r²SCAN on HSE06 geometries run on HfO2 [Pca21], vacancy of O next to a vacancy of O, charge +1, spin 1/2, on the O site with 3 Hf at a mean 2.10 Å and the O site with 4 Hf at a mean 2.18 Å, about C1 symmetry, nucleus: Hf with 6 O at 2.04 to 2.22 Å, 6.5 Å from the atom with the most spin (remark: hardly checked against measurements for such a metal; the electron may be partly the host's own; the orbital term is left out, and may be large; the isotropic part lacks core polarization) finished: ¹⁷⁷Hf isotropic hyperfine parameter a_iso = 56.8 MHz, ¹⁷⁷Hf dipolar HFC A_dip (A∥ = A_iso + 2A_dip) = 5.61 MHz
PBEsol at r²SCAN's lattice run on α-Al2O3 [R-3c], Zn on Al's site next to interstitial H, charge 0, C1 symmetry, local vibrational mode: the highest of 3, mainly a stretch of O-H (remark: rough, as the stretch pulls hard on its neighbours) finished: ω_harm = 2914 cm⁻¹
rev-vdW-DF2 run on reaction Ti(cyclo[CCHCHCHCH])(N(CH3)2)3* → Ti(N(CH3)2)3* + cyclo[CCHCHCHCH]* on Al-terminated Al3Ti(110) (remark: this method puts whole depositions too far uphill) finished: ΔE of reaction with adsorbates at infinite separation = -0.43 eV
r²SCAN+rVV10 run on Mo_4 cluster on the clean α-MoO3(010) surface, most stable flat-lying geometry (remark: an atom lies within the surface; the flat form isn't level) finished: minimum Mo–Mo distance within the cluster = 2.40 Å, shortest bond length to surface O = 1.87 Å, Q_Bader of the cluster = 4.93 e, total Hirshfeld spin moment of the cluster = 0.8 Bohr magnetons, cluster–substrate binding energy excluding the relaxation of the detached cluster (positive = bound) = 14.37 eV
one-shot HSE06 on r²SCAN+rVV10 orbitals and geometries run on a free-standing (001) film of 2 cation layers cut from polar orthorhombic (Pca21) ZrO2, polar axis c, 1×2 cell, with 1 × (O²⁻ added on the positive face and O²⁻ taken off on the negative face) per 53 Å² cell, faces named by its polarization as cut (remark: not checked against measurements; the film left that phase as it relaxed, and what it became depends on the search) finished: surface excess energy per unit area relative to the parent crystal, averaged over both sides = 1.210 J/m^2, energy with respect to the bulk monoclinic (P21/c) phase = 1070.0 meV per cation
PBEsol (partly with r²SCAN force constants) + T-matrix run on zincblende Ge0.5Si0.5, C atom occupying a Si lattice site (C_Si), ordered structure, neutral charge state (remark: not checked against measurements; the real, disordered material conducts heat much less well) finished: resonance frequency for phonon scattering = 4.4 THz
rev-vdW-DF2//r²SCAN+rVV10 run on amorphous SiO2 with 4.1 OH per nm², reaction O-[C3H9Si]* + MoO2Cl2 → O-MoOCl2(O[C3H9Si])* at a full inhibitor layer of (dimethylamino)trimethylsilane (bound by SiMe3(NMe2) + H* → SiC3H9* + C2H7N; 2.8 per nm²), 1.45 nm² cell (remark: not checked against measurements; an unconfirmed saddle; one patch of a glass that a learned potential made; the slab has a lower form) finished: ETS relative to the separated reactants = 1.13 eV, surface reaction barrier starting from the adsorbed state = 1.50 eV
DFT (r2SCAN) run on Gd-doped wurtzite GaN with Gd on 8.33% of cation sites, (0001) thin film, in-plane biaxial strain +2%, one Ga44Gd4N48 quasirandom supercell, homogeneous ferroelectric switching along the path through the planar h-BN-like configuration finished: ½ΔP on switching, c-axis component = 118.9 μC/cm2
LAK + Boltzmann transport with a constant mean free path run on tetragonal NiPdGe [P4/nmm], r2SCAN-relaxed structure (remark: the same calculation in r2SCAN missed its lab check; the mean Hall coefficient's sign depends on the scattering that is assumed) finished: 295 K Hall concentration (unsigned, from the mean Hall coefficient) = 1.04 ×10²² cm⁻³, Hall mobility per nm of mean free path at 295 K = 2.23 cm²/(V s)
RPBE run on normal Si-Si bond near the interface between Si(001) and Si4O5N2, 1.0 Å into the Si from interface 1, total charge 0, reaction: Si-Si + NH3 → Si-NH2 + H-Si (remark: one path at one site in one model; not checked against measurements) finished: Ea (forward) = 2.39 eV, reverse activation energy = 1.48 eV, reaction energy (negative = exothermic) = 0.91 eV
CCSD(T)//ωB97X-D3(BJ) run on gas-phase dissociative electron attachment e⁻ + PMe2(SMe) → PMe2⁻ + SMe (remark: not checked against measurements) finished: thermochemical threshold at 0 K = 2.22 eV
r²SCAN ΔSCF on r²SCAN+rVV10 geometries run on clean (001)-oriented C54 TiSi2 surface, surface Ti atom (bonded to H and 8 Si; level with the adsorbate-free surface's top heavy atom) beside intact adsorbed trisilylamine, θ = 0.64 nm⁻² (remark: its lab check passed, but had no case like this; the thin slab distorts; the surface is metastable, as it has a lower form; at best metastable, as a reacted form is lower; a bond of the surface opens) finished: Ti 2p3/2 binding energy shift relative to the substrate peak = 0.32 eV, Ti 2p3/2 initial-state shift vs. the substrate line = 0.59 eV, screening component of the substrate-referenced titanium 2p3/2 binding-energy shift = -0.27 eV
transition-state theory on RPBE with r²SCAN+rVV10's prefactor run on isolated W adatom on W(110) with 0.25 ML of Sn substituted into the surface layer (remark: not checked against measurements; the added element's arrangement is assumed; the prefactor is assumed, and may be tenfold off) finished: exchange rate per path with a surface atom at 25 °C = 4.5e-19 s⁻¹, exchange rate per path with a surface atom at 100 °C = 6.6e-13 s⁻¹, exchange rate per path with a surface atom at 250 °C = 7.1e-06 s⁻¹, exchange rate per path with a surface atom at 400 °C = 0.056 s⁻¹
hybrid DFT (HSE06) run on wurtzite cadmium(II) selenide, interstitial Zn (Zn_i) (remark: the guest may have taken a host atom's site) finished: shortest Zn–Se separation, defect charge +2 = 2.40 Å
DFT (PBEsol) run on Ca-Si co-doped wurtzite GaN with 16.7% Ca and 16.7% Si on the cation sites, (0001) film, in-plane biaxial strain -2%, a single quasi-random Ga32Ca8Si8N48 configuration (remark: not checked against measurements; functionals disagree widely) finished: square of the thickness-mode electromechanical coupling factor kt = 0.5 %
PBE0-D3(BJ)//ωB97X-D3(BJ) run on gas-phase dissociative ionization e⁻ + GaMe(AsH3) → GaMe⁺ + AsH3 + 2 e⁻ (remark: not checked against measurements) finished: thermochemical threshold at 0 K = 7.85 eV
rev-vdW-DF2//r²SCAN+rVV10 run on Ru(0001) with an adatom, reaction Ru* + 3 HCOOH(g) → Ru(HCOO)3(g) + 1.5 H2(g) at the added Ru atom (originally bonded to 3 Ru), 1.57 nm² cell (remark: not checked against measurements; its electronic state is in doubt) finished: overall reaction energy, normalized per atom removed = 0.89 eV
rev-vdW-DF2 with HSE06 band edges run on rutile magnesium difluoride, interstitial C (C_i), chemical potentials referenced to the elemental phases (remark: a lower state may be missing; not checked against measurements) finished: formation energy for EF in the middle of the band gap = 8.51 eV, energetically most favorable charge state, Fermi level halfway between VBM and CBM = 0.00 e
HSE06 ΔSCF on r²SCAN+rVV10 geometries run on hydroxylated w-ZnO(0001) with a bridging OH coverage of 5.6 nm⁻², Zr atom (in Cl3Zr; bonded to 3 Cl, and to 2 O of the surface) of the adsorbed product of the step O-H* + ZrCl4 → O-ZrCl3* + HCl, θ = 0.92 nm⁻² (remark: its lab check passed, but had no case like this; the slab has an unscreened polarization field; the slab's own field lowers the top's lines by roughly 0.2 eV against the substrate's; its calibration, in a metal, may not carry over; the product may have lower forms; less sure, as electrons probably drifted into a level that the hole pulls down; less sure for a transition metal in a compound) finished: Zr 3d5/2 binding energy (referenced to the vacuum level of the adsorbate-free surface, calibrated to one measured line) = 184.75 eV
DFT (PBEsol) run on Ca-doped polar orthorhombic HfO2 (Pca2₁) with Ca on 3.12% of cation sites and charge-compensating vacancies on 1.56% of O sites, single-domain (001) epitaxial film at -2% in-plane biaxial strain, single Hf31CaO63 SQS, 1 ∥ long axis, 3 ∥ polarization defined relative to the fluorite phase (remark: not checked against measurements) finished: stiffness coefficient C44 = 90 GPa, stiffness coefficient C55 = 94 GPa, stiffness coefficient C66 = 136 GPa
RPBE//rev-vdW-DF2 run on surface dissociation step OSiO* + * → SiO* + O* on Al/Ir-terminated IrAl(110) (remark: not checked against measurements; a pose that displaces a surface atom is lower) finished: ΔE of reaction with adsorbates at infinite separation = 0.78 eV
r²SCAN+rVV10 run on wurtzite Al0.75Sc0.25N with Mg on 12.5% of the cation sites and compensating vacancies on 4.17% of the N sites, stress-free, one quasi-random Al30Sc12Mg6N46 cell (remark: not checked against measurements) finished: a = 3.272 Å, unit-cell dimension along the c axis = 4.998 Å
harmonic transition-state theory on RPBE//rev-vdW-DF2 run on the reaction AlHBr* → AlBr* + H* on Mo(110) finished: log10 of the reverse reaction rate per site in s⁻¹ at unit coverages and 300 °C = 8.4
B3LYP-D4/C-PCM run on first saddle point along the path for aqueous-phase Si–N cleavage by HF2⁻ in a Si(NH2)2(OH)–NH2 cluster representing silicon nitride, 3 further explicit waters, etchant at 1 mol/L, associative path; at this point: Si-F forms finished: Si–N(leaving group) distance = 1.688 Å, imaginary frequency (absolute value) = 129 cm⁻¹, bond-forming Si–F distance = 2.437 Å, ∠(incoming group···central atom–leaving group) = 78 deg